La₂Ni₃ (Immm); DFT-r2SCAN; states at the Fermi level: 0.53 per eV per atom
AgPtO3 (R-3); DFT-r2SCAN; states at the Fermi level: 0.51 per eV per atom
Pr₆Fe₁₃Bi (I4/mcm); DFT-r2SCAN; states at the Fermi level: 0.69 per eV per atom
La₄BiSbTe₂ (P2/m); r²SCAN+rVV10; states at the Fermi level: 0.46 per eV per atom
Y₅GeSi₂ (I4/mcm); DFT-r2SCAN; states at the Fermi level: 0.95 per eV per atom
BaPtAgSb₂ (P4/nmm); r²SCAN+rVV10; states at the Fermi level: 0.29 per eV per atom
Zr₂AlSn (P2₁/m); DFT-r2SCAN; states at the Fermi level: 0.46 per eV per atom
Sc4MgCuGa2 (R-3m); DFT-r2SCAN; states at the Fermi level: 0.68 per eV per atom
V6GaSn (Amm2); DFT-r2SCAN; states at the Fermi level: 0.72 per eV per atom
MnFe₂AlC (C2/m); DFT-r2SCAN; states at the Fermi level: 0.32 per eV per atom
La₂SbS₅ (Pbam); DFT-r2SCAN; states at the Fermi level: 0.19 per eV per atom
MoPt (Amm2); DFT-r2SCAN; states at the Fermi level: 0.71 per eV per atom
Pd3Te (I-4); DFT-r2SCAN; states at the Fermi level: 0.35 per eV per atom
BaRh₅As₃ (Cmcm); DFT-r2SCAN; states at the Fermi level: 0.45 per eV per atom
SrCaMg2In4 (R-3m); DFT-r2SCAN; states at the Fermi level: 0.33 per eV per atom
Mg₂RhAg (P4/mmm); DFT-r2SCAN; states at the Fermi level: 0.30 per eV per atom
Sc₄Rh₂Pt (R3̄m); DFT-r2SCAN; states at the Fermi level: 0.51 per eV per atom
Ti₆Ir₅Cu (Immm); DFT-r2SCAN; states at the Fermi level: 0.89 per eV per atom
La₄NiGa (C2/c); DFT-r2SCAN; states at the Fermi level: 0.83 per eV per atom
Y₃MgC (Pm3̄m); DFT-r2SCAN; states at the Fermi level: 0.41 per eV per atom
TlNp₂F₈ (C2/m); r²SCAN+U; states at the Fermi level: 0.76 per eV per atom
LaNiAs2 (Cmcm); DFT-r2SCAN; states at the Fermi level: 0.45 per eV per atom
La₄Ni₂GaGe₄ (C2/m); DFT-r2SCAN; states at the Fermi level: 0.50 per eV per atom
NiIr5 (Pmmn); DFT-r2SCAN; states at the Fermi level: 1.17 per eV per atom
PdPS₄ (P1̄); r²SCAN+rVV10; states at the Fermi level: 0.57 per eV per atom
Cu₁₂Zn₃Ga (P4/mmm); DFT-r2SCAN; states at the Fermi level: 0.26 per eV per atom
Ti₂VZn (P4/mmm); DFT-r2SCAN; states at the Fermi level: 0.58 per eV per atom
Ti₂Ru (Cmcm); DFT-r2SCAN; states at the Fermi level: 0.73 per eV per atom
Rb₂ScSe₃ (Cmcm); r²SCAN+rVV10; states at the Fermi level: 0.084 per eV per atom
Zr3Pd12Al (P4/mmm); DFT-r2SCAN; states at the Fermi level: 0.12 per eV per atom
Sc₂ZrOs₃Si₃ (Amm2); DFT-r2SCAN; states at the Fermi level: 0.24 per eV per atom
Mg₂Pd₃Al₅ (Cmc2₁); DFT-r2SCAN; states at the Fermi level: 0.30 per eV per atom